MgSn2Cl6 (C2/m) was studied in TASK, where its effective mass of electrons equals 0.76 m_0.
Within DFT (r2SCAN), Sr$_{2}$NiPtO$_{6}$ (#164) (on the lattice of Ba2NiPtO6) is found to have an effective mass of electrons of 1.41 m_0.
Within r²SCAN+D3(BJ), C$_{2}$N$_{2}$S (#61) (+1% biaxial strain in the (100) plane) is found to have an effective mass of electrons of 1.64 m_0.
Rb$_{2}$GeBr$_{2}$I$_{2}$ (#139) was studied in DFT (r2SCAN), where its effective mass of electrons equals 0.19 m_0.
Within DFT (r2SCAN), β-cristobalite silica (#122) is found to have an effective mass of electrons of 0.55 m_0. As measured, SiO2 (amorphous) has an electron mass of 0.5 m_e (film, tunnelling effective mass, thermally grown thin oxide, Fowler-Nordheim tunnelling).
carbon diselenide (CSe$_{2}$) (#136) was studied in r²SCAN+rVV10 (remark: doubtful), where its effective mass of electrons equals 1.01 m_0.
C$_{4}$H$_{5}$BrClN$_{3}$ (#2) (+4.5% biaxial strain in the (001) plane) was studied in HISS, where its effective mass of electrons equals 2.99 m_0.
C6H14Cl2N2O2Zn (P-1) (at 3 GPa) was studied in r²SCAN+D3(BJ), where its effective mass of electrons equals 3.79 m_0.
Within DFT (PBEsol), MnWO4 (P2/c) is found to have an effective mass of electrons of 1.58 m_0.
Mg$_{5}$BeNiO$_{8}$ (#71) was studied in DFT (r2SCAN), where its effective mass of electrons equals 0.96 m_0.
Within r²SCAN+D3(BJ), ordered In$_{0.375}$Ga$_{0.625}$Se$_{0.625}$S$_{0.375}$ (#156) (at 1 GPa) is found to have an effective mass of electrons of 0.16 m_0.
Within rev-vdW-DF2, tellurium trioxide (TeO$_{3}$) (#40) is found to have an effective mass of electrons of 0.45 m_0.